Computed values

We ran NEVPT2 on cryolite-type sodium hexafluoroscandate and found that its energy of Cr³⁺'s ⁴T2 band is 2.02 eV and its energy of Cr³⁺'s ⁴T1(F) band is 3.05 eV.
When CsRb2Sc2AlF12 (P-1) is calculated with NEVPT2, the energy of Cr³⁺'s ⁴T2 band is 1.72 eV and the energy of Cr³⁺'s ⁴T1(F) band is 2.84 eV.
When calcite-type gallium borate is calculated with NEVPT2, the energy of Cr³⁺'s ⁴T2 band is 2.11 eV and the energy of Cr³⁺'s ⁴T1(F) band is 3.13 eV.
We ran NEVPT2 on BaSc<sub>2</sub>O<sub>4</sub> (barium scandium oxide) (C2/c) and found that its energy of Cr³⁺'s ⁴T2 band is 2.07 eV and its energy of Cr³⁺'s ⁴T1(F) band is 3.07 eV.
We ran NEVPT2 on Ga2Mo3O12 (Pbcn) and found that its energy of Cr³⁺'s ⁴T2 band is 2.00 eV and its energy of Cr³⁺'s ⁴T1(F) band is 3.02 eV.
We ran NEVPT2 on RbScF<sub>4</sub> (rubidium scandium fluoride) (Cmcm) and found that its energy of Cr³⁺'s ⁴T2 band is 1.75 eV and its energy of Cr³⁺'s ⁴T1(F) band is 2.87 eV.